Compound & Space group & System & Method & Remark & Result \\
\hline
tetragonal Y2CuZn4Ga3 & P-4m2, No. 115 & - & HSE06 & - & near-Fermi-level density of states (DOS, window half-width ≈ 0.4 eV) 0.277 states/eV per atom \\
Sc2TeSe & P-6m2 & (11-20) surface, 7.7 Å film & WC & - & near-Fermi-level density of states (DOS, window half-width ≈ 0.2 eV) 0.875 states/eV per atom \\
CsLaTe2 & R-3m & - & HSE06 & - & formation energy from the elements -1.72 eV per atom \\
Au7CuAl2 & I4/mmm & neutral Al vacancy, 30-atom cell, from the pure elements & MACE-MPA-0 (machine-learned potential) & - & energy of formation 1.45 eV \\
HfZrTaS6 & - & sulfur-site phosphorus (PS) (next to 1 Hf and 2 Zr) in a sheet, 1 out of 18 & r²SCAN-L & doubtful & near-Fermi-level density of states (DOS, window half-width ≈ 0.4 eV) 0.324 states/eV per atom \\
orthorhombic ScPdIn2(001) surface & Cmcm, No. 63 & 14.5 Å thin film & LDA & - & near-Fermi-level density of states (DOS, window half-width ≈ 0.2 eV) 0.520 states/eV per atom \\
orthorhombic MgGaNO & Pca2_1, No. 29 & - & PBEsol & - & calculated VBM–CBM gap 2.07 eV \\
hexagonal Mg2Ga(0001) surface & P6_3/mmc, No. 194 & 14.4 Å thin film & PET-MAD-S 1.6 (machine-learned potential) & - & surface energy σ 0.65 J/m^2 \\
tetragonal RuIr2Co(100) surface & I4/mmm, No. 139 & 7.5 Å thin film & HSE06 & - & near-Fermi-level density of states (DOS, window half-width ≈ 0.2 eV) 0.640 states/eV per atom; spin polarization near the Fermi level -17.94 %; largest on-site spin moment 2.343 Bohr magnetons \\
WZ InP & - & indium-site manganese (MnIn), 1 out of 18 & r²SCAN & - & cell length a 4.149 Å; lattice constant c 6.834 Å; mean distance between the dopant and its 4 nearest neighbours 2.424 Å; volume change per atom -1.117 % \\
tetragonal CuO & P4_2/mmc, No. 131 & copper-site molybdenum (MoCu), 1 out of 16 & PBEsol & - & near-Fermi-level density of states (DOS, window half-width ≈ 0.4 eV) 0.618 states/eV per atom; spin polarization near the Fermi level 0.75 %; largest on-site spin moment 0.215 Bohr magnetons \\
orthorhombic WMoSe3Te & Pmm2, No. 25 & selenium-site sulfur (SSe) (site 2 of 3), 1 out of 12 & r²SCAN+D3(BJ) & - & cell length a 3.351 Å; unit-cell parameter b 13.36 Å; lattice constant c 5.795 Å; mean distance between the dopant and its 3 nearest neighbours 2.418 Å; volume change per atom -0.735 % \\
Zn2MnNbO6 & P1 & - & r²SCAN & - & calculated VBM–CBM gap 0.81 eV \\
tetragonal AlO & I4/mmm, No. 139 & - & HSE06 & - & cell volume per atom 12.7 A^3/atom \\
cubic Sr8N4O(001) surface & F-43m, No. 216 & 10.8 Å thin film & HISS+SOC & - & workfunction 2.60 eV \\
In5PAs2Sb2 & I-4m2 & - & PBEsol & - & formation energy from the elements -0.12 eV per atom \\
Mn4SiGe3 & R3 & - & r²SCAN & - & near-Fermi-level density of states (DOS, window half-width ≈ 0.4 eV) 0.442 states/eV per atom; spin polarization near the Fermi level -19.89 %; largest on-site spin moment 2.594 Bohr magnetons \\
PtPd3Ni4 & I4/mmm & - & r²SCAN & - & near-Fermi-level density of states (DOS, window half-width ≈ 0.4 eV) 1.129 states/eV per atom; spin polarization near the Fermi level -71.37 %; largest on-site spin moment 0.964 Bohr magnetons \\
orthorhombic Y4S3O4 & Amm2, No. 38 & neutral vacancy on the yttrium sublattice (VY) (site 2 of 3), 33-atom host supercell, chemical potentials taken from the elemental phases & BEEF-vdW & doubtful: it includes the strain energy of another functional's geometry & energy of formation 10.54 eV \\
orthorhombic BaSiO3 & P2_12_12_1, No. 19 & oxygen-site selenium (SeO) (site 2 of 3), 1 out of 24 & HSE06 & - & cell length a 4.650 Å; unit-cell parameter b 5.769 Å; lattice constant c 12.72 Å; average nearest-neighbor distance at the doped site 2.198 Å; volume change per atom 5.410 % \\
monoclinic Ni3Sb2As2 & P2_1/c, No. 14 & - & PET-OMat-S (machine-learned potential) & without LO-TO splitting & highest-frequency Γ mode without LO–TO splitting 248 cm-1 \\
TiZnGa & - & slab cut parallel to the (11-20) plane, thickness ~8 Å, Al replacing the outermost Ga atoms & PBEsol & - & mean distance to the closest neighbouring atom 2.559 Å; thickness d from the bottommost to the topmost atom 6.665 Å; substituent–host nearest-neighbor distance in the film 2.503 Å \\
hexagonal SrNi3Ge2(10-10) surface & P6_3/mmc, No. 194 & 10.4 Å thin film & HISS & - & near-Fermi-level density of states (DOS, window half-width ≈ 0.2 eV) 0.424 states/eV per atom \\
rhombohedral Ga2AlAs3 & R3, No. 146 & aluminum-site cadmium (CdAl) (site 2 of 2), 1 out of 4 & r²SCAN & - & substitutional energy 1.62 eV \\
tetragonal MgHf4Zn5(110) surface & P4/mmm, No. 123 & 6.9 Å thin film & optPBE-vdW & - & near-Fermi-level density of states (DOS, window half-width ≈ 0.2 eV) 0.879 states/eV per atom \\
rhombohedral perovskite LaCuO3 & - & neutral vacancy on the copper sublattice (VCu), 40-atom host supercell, chemical potentials taken from the elemental phases & PET-OMat-S (machine-learned potential) & - & energy of formation 2.52 eV \\
cubic MgSc2Zn & Fm-3m, No. 225 & - & BEEF-vdW & - & near-Fermi-level density of states (DOS, window half-width ≈ 0.2 eV) 1.087 states/eV per atom; mean carrier speed at the Fermi energy 2.522 10⁵ m/s \\
tetragonal ScHfSb & P4/nmm, No. 129 & neutral scandium self-interstitial (Sc(i)), 24-atom simulation cell & r²SCAN+SOC & - & near-Fermi-level density of states (DOS, window half-width ≈ 0.4 eV) 0.787 states/eV per atom \\
monoclinic Ta5WC6 & C2/m, No. 12 & neutral vacancy on the tantalum sublattice (VTa) (site 2 of 3), 36-atom host supercell, chemical potentials taken from the elemental phases & r²SCAN & doubtful & energy of formation 2.92 eV \\
tetragonal Ti2MoNi(110) surface & P4/mmm, No. 123 & 4.4 Å thin film & EAM (force field) & - & surface energy σ 1.70 J/m^2 \\
Ir2Ni & I4/mmm & (001) surface, 5.4 Å film & vdW-DF3-opt1 & - & near-Fermi-level density of states (DOS, window half-width ≈ 0.2 eV) 1.563 states/eV per atom \\
monoclinic Cu2SiSe3(010) surface & Cc, No. 9 & 11.6 Å thin film & r²SCAN & - & electron affinity (EA) 4.80 eV \\